orthorhombic SnSr2 (Pnma), V_Sr, Wyckoff position 4c at (0.02, 0.25, 0.18), growth conditions giving the defect its lowest formation energy
functional: r2SCAN with HSE06 band edges
formation energy (charge +2, Fermi level at VBM): 2.45 eV
formation energy (charge 0, Fermi level at VBM): 1.92 eV
formation energy (charge -1, Fermi level at VBM): 1.93 eV
formation energy (charge -2, Fermi level at VBM): 1.98 eV

rhombohedral CaCN2 (calcium cyanamide) (R-3m), (11-20) surface plane, terminated by CaCN2 over CaCN2, from the bulk band edges
functional: r2SCAN meta-GGA
E_vac − E_VBM: 4.7 eV

MgTe (F-43m), Te vacancy
functional: r2SCAN+rVV10 with HSE06 band edges
remark: further charges may be stable
zero-phonon line for hole capture in charge state +1: 1.70 eV
Franck–Condon shift for hole capture at charge +1: 1.03 eV
average vibrational quantum for hole capture by a center of charge +1: 19 meV
Huang–Rhys factor S (lower bound, hole capture, q = +1): 53.4
classical activation barrier to radiationless hole capture at a centre of charge +1: 0.11 eV
PL peak position for radiative hole capture by the +1 charge state: 0.66 eV

monoclinic GaCuOS (P2_1/c), Fe_Cu
functional: r2SCAN with HSE06 band edges
unpaired-spin count for q = +1: 4
unpaired-spin count for q = 0: 3

Ruddlesden–Popper In2La2BaO7, neutral V_O, Wyckoff site 4g, x = 0.3, y = 0.7, z = 0, oxygen-rich environment
functional: r2SCAN meta-GGA
unrelaxed defect formation energy: 4.95 eV
change in net magnetic moment: 0.0 μB

monoclinic RhZnF5 (C2/c), In_Zn
functional: DD-RSH-CAM
remark: further charges may be stable
(+/0) defect level above the top of the valence band: 4.48 eV
(+/0) defect level below the bottom of the conduction band: 2.16 eV

tetragonal Bi2AuLa(100) (P4/nmm), terminated by Bi2AuLa over Bi2AuLa
functional: r2SCAN+rVV10
change in distance of the outermost La atoms from the slab midplane on relaxation: -0.22 Å
change in distance of the outermost Au atoms from the slab midplane on relaxation: -0.21 Å

Os4NdP12 skutterudite(110), terminated by a half layer of P over P
functional: r2SCAN meta-GGA
work function Φ: 5.2 eV